Simulation summary

When Mg₄SiGeO₈ (space group F4̄3m, No. 216) is calculated with rigid-ion Morse (force field), the V/N is 10.0 Å³/atom.
When Y₂AuPd (space group Fm3̄m, No. 225) is calculated with r²SCAN, the ρ(300 K) is 22.0 μΩ·cm.
When TaV₅Sn₆ (space group Immm, No. 71) is calculated with GGA-PBEsol, the V/N is 19.9 Å³/atom.
We ran GGA-PBEsol on Pt2PdCu3 (space group P4/mmm) and found that its DOS within ~0.2 eV of E_F is 0.995 states/eV per atom, its Hill shear modulus is 61.62 GPa, its Hill Young's modulus E_H is 168.5 GPa, its elastic stiffness c11 is 303.7 GPa, its elastic stiffness c12 is 154.0 GPa and its elastic stiffness c13 is 195.5 GPa.